| compound | symmetry | theory | remark | result |
|---|---|---|---|---|
| trigonal CaCd2Sb2 | P-3m1 | DFT-HSE06 | - | calculated least direct gap 0.87 eV; calculated band gap with spin-orbit coupling 0.56 eV; calculated least direct gap with spin-orbit coupling 0.64 eV |
| cubic ordered TiTa0.5Nb0.5 | F-43m | DFT-r2SCAN | metallic, and in good metals electrons carry most of the heat | bulk over shear modulus 4.91; longitudinal sound speed 4.57 km/s; transverse sound speed 1.83 km/s; mean sound speed 2.07 km/s; Debye temperature 237 K; minimum lattice thermal conductivity 0.67 W/(m K) |
| monoclinic Mg5Sb3 | Cm | r²SCAN+rVV10 | - | electrons outside the atoms per formula unit 0.46 |
| rhombohedral Cs3Zr7BCl20 | R-3c | DFT-HSE06 | - | calculated band gap 1.9 eV |